DFT results

Q: What does r2SCAN give for a complex of carbon on the nitrogen site and carbon on the silicon site in beta-trisilicon tetranitride (charge +3, on the N site with 3 Si at 1.73 to 1.74 Å, atom: N with 1 C at 1.32 Å and 2 Si at 1.78 to 1.95 Å, 1.3 Å from the defect)?
A: The net Bader charge on N in the ground state is -1.76 e and the Bader charge difference Δq of N (defective minus pristine crystal) is 0.55 e.